r2SCAN predicts that the (010) surface of Sn2Si2Ge3C (Cm) (3.9 Å film) (remark: doubtful) has a near-Fermi-level density of states (DOS, window half-width ≈ 0.2 eV) of 0.414 states/eV per atom.
EAM (force field) gives a hcp Mg(10-10) slab (d_slab = 22.0 Å) a surface energy σ of 0.4 J m-2. In experiments on Mg (P63/mmc), the mean surface energy is 0.79 J/m².